Computed values

crystal	space group	system	method	remark	result
MgGa2Sb2 (magnesium gallium antimonide)	#166	-	PBE	-	density of states N(E) averaged over approximately EF ± 0.2 eV 0.156 states/eV per atom; Hill-averaged shear modulus GH 21.17 GPa; Hill-averaged Young's modulus 54.71 GPa; elastic stiffness coefficient c11 81.08 GPa; elastic stiffness coefficient c12 27.93 GPa; elastic stiffness coefficient c13 25.29 GPa
NbTa5IrPt intermetallic	#25	+2% biaxial strain in the (100) plane	PBE	-	computed Eg 0.00 eV
GaAlPSb	#156	-	SevenNet-0 (machine-learned potential)	-	formation enthalpy -0.30 eV atom⁻¹
Au3Ag2In2Sn2 intermetallic	#44	-2.25% biaxial strain in the (100) plane	TPSS	-	density of states N(E) averaged over approximately EF ± 0.2 eV 0.358 states/eV per atom
AuCu5Sn6	P-3m1	+0.75% uniaxial strain along [0001]	PET-OMat-S (machine-learned potential)	-	mean atomic volume 20.2 A^3/atom
Fe4Co3Mn intermetallic	#229	-	PBEsol	-	softest optical mode frequency at q = 0 (negative if unstable) 171.2 cm^-1
Ba2TiSnO6 (barium titanium tin oxide)	#123	-	r²SCAN	-	a 4.074 Å; cell length c 8.114 Å; D_calc 6.623 g/cm3; mean nearest-neighbour (NN) spacing 2.172 Å
SmNiFeSn2 intermetallic	#119	-	PBEsol	-	a 4.361 Å; cell length c 10.65 Å; D_calc 8.235 g/cm3; mean nearest-neighbour (NN) spacing 2.682 Å
Cu2AgSn intermetallic	#225	+1.5% biaxial strain in the (001) plane	r²SCAN	-	D_calc 9.348 g/cm3; mean nearest-neighbour (NN) spacing 2.734 Å; shortest Ag nearest-neighbour distance 2.734 Å; maximum distance from Ag to its first-shell neighbors 2.734 Å; (001) out-of-plane strain -2.648 %
Ba2ZrSnO6 (barium zirconium tin oxide)	#123	-1.2% biaxial strain in the (110) plane	PBEsol	-	mean atomic volume 14.1 A^3/atom
SnGe2Se2Te	P3m1	+1.5% uniaxial strain along [11-20], other dimensions held	PBE	-	E_strain 1.372 meV atom⁻¹; uniaxial stress (tension positive) 1.185 GPa
BaZnF2Cl2	#166	-	PBEsol	without LO-TO splitting	highest optical phonon frequency at Γ 427 cm^-1